According to rev-vdW-DF2, the bond scission of adsorbed CH3CH2CH2CH3 that gives CH3CH2CH2CH2* and H* on ruthenium (0001) (remark: not checked against measurements) has a reaction energy with each species adsorbed separately of -0.25 eV.